Calculated properties

When an added boron atom in amorphous TiN (averaged over the simulated samples) is calculated with r2SCAN on a learned potential's geometries (remark: an unconverged hop may be higher; a learned potential made the glass), the average hop distance along the lowest-barrier percolating path is 1.1 Å.
We ran r2SCAN on a learned potential's geometries on an added boron atom in amorphous Ta4N5 (averaged over the simulated samples) (remark: the chain of hops may not join up in DFT; a learned potential made the glass) and found that its average hop distance along the lowest-barrier percolating path is 1.2 Å.